DFT results

We ran HSE06 on r2SCAN+rVV10 geometries on V_O at the 180° (100) domain wall in orthorhombic Pca2_1 Hf0.5Zr0.5O2 (with the tetragonal pattern reversed and the polar layers in register, cations ordered in planes that alternate along c, charge +1, defect at (0.25, 0.75, 0.25) of the non-polar parent's cell, 3-fold O site, one defect per 51 Å² of wall, wall moving with oxygen crossing the cation plane) (remark: not checked against measurements) and found that its energy barrier for moving the defect-free domain wall over the same wall area is 0.105 eV.